First-principles data

In₅GaAs₃PSb₂ in #1, -1.2% isotropic strain within the (010) plane | DFT (PBEsol) | theoretical band gap: 0.00 eV
Hg4SSeTe2 in I-42m, -2.4% uniaxial strain along [110] | r2SCAN meta-GGA | theoretical band gap: 0.00 eV